Simulation summary

Formula & System & Functional & Remark & Result \\
\hline
adsorbed Si$_3$H$_8$ → adsorbed SiH$_3$SiH$_2$SiH$_2$ + adsorbed H on Ni/Si-terminated NiSi(111) bearing 1.3 iPr-amd ligands per nm² & 1.54 nm² cell, iPr-amd: N,N'-diisopropylacetamidinate & optB88-vdW//rev-vdW-DF2 & not checked against measurements; an adsorbed state may be short-lived; only a state on top of the layer, and a chemisorbed one may have been missed; it may split as it lands & reaction energy for separately adsorbed reactants and products -1.07 eV \\
Rh(cyclo-CH$_2$CH$_2$CHCHCH$_2$CHCHCH)* → Rh* + cyclo-CH$_2$CH$_2$CHCHCH$_2$CHCHCH* on Rh(100) & - & optB88-vdW//rev-vdW-DF2 & the same calculation in rev-vdW-DF2 missed its lab check; DFT didn't follow the whole path & energy barrier for the surface reaction from the adsorbed initial state 0.91 eV \\